Computed values

| Formula | Symmetry | Case | experiment | Functional | Remark | γ_surf [J m⁻²] |
|---|---|---|---|---|---|---|
| Ba2ZnNAs | P21/m | (010) surface, 6.2 Å film | - | HSE06 | - | 0.8 |
| PtSiS | Pca2_1 | (100) surface, d_slab = 11.5 Å | - | r2SCAN | - | 1.4 |
| Ca2Hf3O8 | C2/m | (100) surface, 10.5 Å film | - | r2SCAN | - | 0.8 |
| Li2ZnSiS4 | I-4 | (100) surface, d_slab = 8.3 Å | - | r2SCAN+D4 | - | 0.7 |
| ordered Ta3W0.5Mo0.5 | I4/mmm | (100) surface, d_slab = 9.1 Å | - | PBEsol | - | 2.8 |
| Ir3Co | R-3m | (11-20) surface, 5.4 Å film | - | MACE-MPA-0 (machine-learned potential) | - | 2.7 |
| BaZn2Sb2 | P-3m1 | (11-20) surface, 9.1 Å film | - | PBEsol | - | 0.4 |
| K2NaSbO4 | I-4 | (100) surface, 15.3 Å film | - | MACE-MPA-0+D3(BJ) (machine-learned potential) | - | 0.5 |
| Ti3Cu4Al2 | P-3m1 | (11-20) surface, d_slab = 6.4 Å | - | r2SCAN | - | 1.8 |
| SrAu6Si | R-3m | (10-10) surface, d_slab = 9.7 Å | - | HSEsol | doubtful: it includes the strain energy of another functional's geometry | 0.6 |
| SrBe2P2 | I4/mmm | (101) surface, d_slab = 10.5 Å | - | PET-MAD-S 1.6+D3(BJ) (machine-learned potential) | - | 1.1 |
| Pb2CdS3 | Imm2 | (100) surface, d_slab = 4.2 Å | - | rev-vdW-DF2 | doubtful: it includes the strain energy of another functional's geometry | 0.4 |
| CaBiO2Cl | P2_1/m | (010) surface, d_slab = 4.1 Å | - | r2SCAN+D4+SOC | doubtful: it includes the strain energy of another functional's geometry | 0.6 |
| TiPtSi2 | Pmn21 | (010) surface, 5.6 Å film | - | r2SCAN+SOC | doubtful: it includes the strain energy of another functional's geometry | 1.5 |
| LaIn3Bi2 | C2/c | (001) surface, 9.2 Å film | - | PBEsol | - | 0.4 |
| TiMo2SiC4 | P3m1 | (11-20) surface, 8.3 Å film | - | r2SCAN+SOC | doubtful: it includes the strain energy of another functional's geometry | 1.9 |
| HfPd5In4 | P4/mmm | (110) surface, 7.0 Å film | - | PET-OMat-S (machine-learned potential) | - | 0.8 |
| PtGe2 (platinum digermanide) | Pnnm | (110) surface, d_slab = 16.9 Å | - | PET-OMat-S (machine-learned potential) | - | 0.8 |
| YScRuAg | P4mm | (110) surface, d_slab = 4.7 Å | - | PET-OMat-S (machine-learned potential) | - | 1.1 |
| MgHfZrAg | P4mm | (110) surface, 4.5 Å film | - | LDA | doubtful: it includes the strain energy of another functional's geometry | 1.6 |
| Hg2ZnS3 | Cmc2_1 | (010) surface, d_slab = 7.0 Å | - | HSE06 | - | 0.2 |
| V2Pd5 | C2/c | (001) surface, d_slab = 10.5 Å | - | HISS | doubtful: it includes the strain energy of another functional's geometry | 1.5 |
| Fe (iron) | R-3m | (0001) surface, d_slab = 7.7 Å | Fe (Im-3m): mean surface energy 2.1 J/m² (generally measured just below the melting point) | PBEsol | - | 3.1 |
| NbNiCuAl | F-43m | (110) surface, d_slab = 4.2 Å | - | r2SCAN | - | 2.0 |
| ordered In0.2Ga0.8P0.2As0.8 | R3m | (11-20) surface, d_slab = 6.0 Å | - | r2SCAN | - | 0.7 |
| V2MoO6 | P4_2/mnm | (001) surface, d_slab = 4.1 Å | - | r2SCAN | - | 1.5 |
| Mg3PdGa2Al3 | P-62m | (10-10) surface, d_slab = 17.8 Å | - | rev-vdW-DF2 | doubtful: it includes the strain energy of another functional's geometry | 1.1 |
| ordered CrTa0.5Nb0.5C2 | R-3m | (11-20) surface, d_slab = 7.7 Å | - | SevenNet-0 (machine-learned potential) | - | 2.2 |
| SrCa2Au3 | P4/mmm | (110) surface, d_slab = 10.3 Å | - | HISS | doubtful: it includes the strain energy of another functional's geometry | 0.6 |
| ordered Mg0.5Zn0.5Se | Pmn2_1 | (100) surface, d_slab = 4.1 Å | - | HSEsol | doubtful: it includes the strain energy of another functional's geometry | 0.4 |
| BaNb2O6 (barium metaniobate) | Pbam | (100) surface, d_slab = 9.1 Å | - | HSEsol | doubtful: it includes the strain energy of another functional's geometry | 0.8 |
| ordered Cd0.8Hg0.2Se0.4Te0.6 | R3m | (010) surface, d_slab = 6.7 Å | - | HSEsol | doubtful: it includes the strain energy of another functional's geometry | 0.3 |